When bilayer α-In2Se3 with AbBcA BaCcB stacking (tetrahedral sides facing away from each other) (biaxially strained by -1%, stacking written from the bottom layer up, anion sites capitalized) is calculated with LDA (remark: not checked against measurements; a layer's own planes slip at some shifts, so it may keep its form only by symmetry), the vdW gap d_vdW (atomic plane to atomic plane) is 2.818 Å, the ΔV (top vacuum − bottom vacuum) is 38.2 mV, the interlayer shear phonon frequency with the layers treated as rigid is 13.4 cm-1, the interlayer breathing mode of rigid layers is 23.1 cm-1 and the avg. ESP at upper-layer atoms minus avg. ESP at lower-layer atoms is 38.8 mV.